P2Se3 [C2/m, no. 12]
functional: PET-OMat-S+D3(BJ) (machine-learned potential)
enthalpy of formation: 0.0 eV atom⁻¹

Co2Pt2NiAl(110) surface [P4mm, no. 99], 5.7 Å slab
functional: HSE03
calculated bandgap energy: 0.0 eV

InGeGaTe3 [P3m1], neutral Te vacancy (next to 3 Ga and 3 Ge), 24-atom cell
functional: r2SCAN meta-GGA
electronic density of states near the Fermi level (within about 0.4 eV): 0.357 states/eV per atom

Mo2SSe2Te [C2/m, no. 12], freestanding sheet, layer count 1
functional: DFT-LDA
remark: doubtful: it includes the strain energy of another functional's geometry
enthalpy of formation: -0.6 eV atom⁻¹

LaAuIn [Pnma, no. 62]
functional: BEEF-vdW
electronic density of states near the Fermi level (within about 0.4 eV): 0.781 states/eV per atom

1T-NbTe2, Ti dopant on a Nb site, 1/9 substitution
functional: HISS
electronic density of states near the Fermi level (within about 0.4 eV): 0.447 states/eV per atom

ferrous pseudobrookite (FeTi2O5), neutral Fe vacancy defect, 48-atom host supercell
functional: HSE06 hybrid DFT
calculated largest gap near E_F: 1.498 eV
calculated E_gap (HOMO-LUMO): 0.336 eV
net magnetic moment of the simulation cell (spin only): 22 Bohr magnetons
max. atomic spin moment m_s: 3.878 Bohr magnetons

U2PdS4 [Fdd2, no. 43], Pt dopant on a Pd site, 1/4 substitution
functional: DFT (PBEsol)
unit cell dimension a: 10.36 Å
lattice constant b: 13.04 Å
unit cell dimension c: 8.045 Å
mean dopant-site bond length (CN = 4): 2.451 Å
relative change in volume per atom: -0.151 %

TaS2 [R-3m, no. 166], Sn dopant on a Ta site, 1/8 substitution
functional: TM
remark: doubtful: it includes the strain energy of another functional's geometry
energy of substitution: 3.0 eV

MoNi2(10-11) surface [P6/mmm, no. 191], 10.2 Å slab
functional: HSE06 hybrid DFT
WF: 4.6 eV

ZrRhPdAl(100) surface [I-4m2, no. 119], 6.2 Å slab
functional: r2SCAN meta-GGA
WF: 3.9 eV

Zr4SnSe5Te5 [P3m1], neutral Se vacancy (site 1 of 5), 45-atom cell
functional: HISS
electronic density of states near the Fermi level (within about 0.4 eV): 0.241 states/eV per atom

Ba2CaF6(010) surface [Immm, no. 71], 8.9 Å slab
functional: HSE06 hybrid DFT
calculated bandgap energy: 4.9 eV

Ba2ScPbO6 [Fm-3m, no. 225], neutral Sc on the Ba site, 30-atom host supercell
functional: r2SCAN meta-GGA
electronic density of states near the Fermi level (within about 0.4 eV): 0.704 states/eV per atom

Zr6NiSi5 [P-1], far pair
functional: HSE06 hybrid DFT
electronic density of states near the Fermi level (within about 0.4 eV): 0.414 states/eV per atom

BeZnTe2 [P-4m2, no. 115], neutral Zn vacancy defect, 32-atom host supercell
functional: r2SCAN meta-GGA
remark: doubtful: the moment doesn't fit the electron count, so bands are partly filled on this k-mesh
net magnetic moment of the simulation cell (spin only): 0.889 Bohr magnetons
max. atomic spin moment m_s: 0.088 Bohr magnetons